BEEF-vdW on rev-vdW-DF2 geometries run on clean Cu(111), ordered monolayer of the thiol C4H10S (R-SH → RS* + ½ H2, R = butyl), 3.64 × 10¹⁴ molecules/cm², 1 per cell (remark: not checked against measurements) finished: bare-substrate work function = 4.98 eV
PBE0-D3(BJ) run on gas-phase reaction ReCl6 → ReCl5 + Cl (remark: spin-orbit coupling is treated only roughly) finished: bond dissociation enthalpy, ΔH_298 = 129.5 kJ mol⁻¹, reaction entropy at a temperature of 298 K and a pressure of 1 bar = 143 J/(mol K)
optB86b-vdW on r²SCAN geometries run on trigonal Ta2C [P-3m1], interstitial tungsten (W(i)) diffusion (remark: not checked against measurements) finished: migration energy in the (001) plane = 2.69 eV, upper bound on the migration barrier for three-dimensional diffusion = 3.25 eV, dissolution energy of W at the rate-limiting saddle point (reference: bulk tungsten) = 10.56 eV
PBEsol run on Ge-substituted perovskite BaTiO3 (1 Ge on Ti sites per 8 formula units), zero-stress R3m structure, apc ≤ bpc ≤ cpc, single domain, fixed strain, T = 0 K (remark: the same calculation in r2SCAN+rVV10 missed its lab check; seems to include a switch that may be irreversible; the cell is polar, so this may be a frozen ferroelectric's response) finished: effective dielectric constant along the c axis over a ±1 MV/cm field range = 239, induced polarization P_ind at E = 1 MV/cm (along c, stiffer polarity) = 5.22 μC/cm2, stored energy density at 1 MV/cm along c (stiffer field polarity) = 2.44 J/cm³, field-induced polarisation along c at 1 MV/cm, softer sense = 36.84 μC/cm2, U_stored (E = 1 MV/cm, E ∥ c, softer polarity) = 3.52 J/cm³
rev-vdW-DF2 on r²SCAN+rVV10 geometries run on C96H54 model of a-C:H at 36 at% H, one CH4 molecule (remark: not checked against measurements; the glass is a bond-switching model; in some cells a lower path may be missing) finished: gas permeation barrier, taken as the maximum insertion energy along the easiest path through the glass with respect to the free gas (median of 5 supercells) = 2.46 eV, 5-cell median of the bottleneck energy on the easiest diffusion path through the glass, relative to the most stable site = 2.63 eV
rev-vdW-DF2 run on SiHCl3(a) → SiCl3(a) + H(a) on the Mo(111) facet (remark: it probably has a faster way to split; the saddle is mainly another motion than the bond's breaking; further bonds break past the saddle) finished: length of the breaking Si-H bond in the transition state = 1.52 Å, abs(ν_imag) at the TS, rigid slab = 91 cm-1, net charge on the adsorbate at the saddle point (Bader partitioning) = -0.23 e, change in forward activation energy on including zero-point energy = -0.03 eV
DD-PBE0 run on interstitial oxygen in amorphous InGaZnO4, at a site where it rests at charge 0 as a peroxide ion, with O bonded to Ga at 1.84 Å, In at 2.18 Å, and O bonded to Zn at 1.98 Å, Zn at 2.02 Å, Fermi level at the conduction band minimum, against ½O2 (remark: a learned potential made the glass; not checked against measurements, and a related check on crystals missed; one site in one model) finished: defect formation energy E^f[X^q] for q = 0 = 1.02 eV, defect formation energy E^f[X^q] for q = -2 = -1.77 eV
r²SCAN+rVV10 run on Ga(CH3)3 on bare Ru(0001), not dissociated, surface concentration 0.99E14 cm-2 (remark: at best metastable, as a reacted form is lower in r2SCAN+rVV10) finished: deformation energy of the surface = 0.23 eV, E(adsorbate in adsorbed geometry) − E(relaxed free adsorbate) = 0.69 eV, interaction term of the adsorption energy, with adsorbate and surface in their deformed geometries = -2.80 eV, nonlocal correlation contribution to the adsorption energy (dispersion) = -0.67 eV